{"formula": "tetragonal CrWNb2C2", "sg": "P4mm", "case": "neutral C_{i} defect, 24-atom supercell, elemental reference states", "xc": "SevenNet-0 (machine-learned potential)", "defect formation energy [eV]": -0.46}